compound  space group  system  theory  remark  ΔE$_f$ [eV]
antifluorite Li$_2$S  No. 225  neutral missing S atom ($\mathrm{v_{S}}$), S-rich limit, 48-atom supercell  PET-OMat-S (machine-learned potential)  -  4.89
orthorhombic Cs$_2$PdAuO$_4$  No. 38  neutral Pd self-interstitial ($\mathrm{Pd_{i}}$), pure-element reservoirs, 32-atom supercell  r²SCAN+SOC  doubtful: it includes the strain energy of another functional's geometry  0.37